First-principles data

β-Si3N4(0001) with surface densities of 6.0 nm⁻² for NH2 and 6.0 nm⁻² for NH, those unreacted N-H bonds that were held in place (16 per cell) around the step N-H* + Hf(NMe2)4 → N-Hf(NMe2)3* + HNMe2, simulation cell of 1.5 nm² by finite-field PBEsol (remark: not checked against measurements; each bond is taken as a local mode) → total IR intensity of their stretching modes before the reaction step (electric field normal to the surface) 191 km/mol
otherwise H-saturated Si(110) surface, those unreacted Si-H bonds that were held in place (7 per cell) around the step Cl* + H* → HCl(g) (at two bonded surface atoms (Si-Cl and Ge-H)), simulation cell of 1.3 nm² by finite-field PBEsol (remark: not checked against measurements; the product may have lower forms; each bond is taken as a local mode) → integrated molar absorption coefficient summed over their IR stretching bands (after the step, field normal to the surface) 48 km/mol